Calculated properties

When IrCsS₂ in No. 164 is calculated with PET-MAD-S 1.6 (machine-learned potential), the incompressibility is 71 GPa.
When strontium sulphide in No. 160 is calculated with DFT-PBEsol, the theoretical minimum direct energy gap is 2.901 eV. As measured, SrS (NaCl structure, Fm-3m) has a smallest direct gap of 4.83 eV (2 K, at X).